Computed values

1. monoclinic ordered Hf0.5Zr0.5N (space group C2/m): r²SCAN lattice constant a 10.65 Å, lattice constant b 3.210 Å, lattice constant c 5.599 Å, β of the conventional cell 100.2 °